Computed values

Crystal  Space group  System  Method  Remark  CBM effective mass [m_0]  experimental value
Al2Se3  Pna21  +0.8% uniaxial strain along [100]  DFT-PBEsol  doubtful  0.13  -
monoclinic C6H8As2O4S  #11  -  r2SCAN+D3(BJ)  doubtful: two programs disagree under rVV10  3.71  -
monoclinic SnGeSTe  #6  -  vdW-DF-C09  -  0.28  -
monoclinic TeAsI  #12  -  HSE06+D3  -  0.24  -
NiAs-type BaO  -  -  DFT-HSE06  -  0.55  BaO (phase not stated): electron mass = 0.59 m_e (600 K, Hall mobility)
orthorhombic SnZnAsP  #24  +1.2% axial strain in the [100] direction  OFR2  -  0.04  -
rhombohedral KLaSeTe  #160  -  TPSS  -  0.64  -
triclinic C6H5BrN2  #2  under 1 GPa pressure  HSE06+D3  doubtful  5.30  -
monoclinic TiPbP2O8  #12  at the lattice parameters of CaTiP2O8  DFT-PBEsol  doubtful  2.02  -
tetragonal ZnHg2Mg2Te5  #119  +2% biaxial strain parallel to (001), zero out-of-plane strain  DFT-r2SCAN  -  0.09  -
C2H6Hg2O6S2  C2/c  at 3 GPa  HSE06+D3(BJ)  -  0.65  -
rhombohedral ZnSb2Te  #160  -  HSE06+D3(BJ)  -  0.19  -